Computed values

LDA predicts that InGa$_2$S$_4$ in Pm, no. 6 (remark: doubtful: it includes the strain energy of another functional's geometry) has a mixing enthalpy with respect to R-3m In$_3$S$_4$ and R-3m Ga$_3$S$_4$ of 23.48 meV atom⁻¹.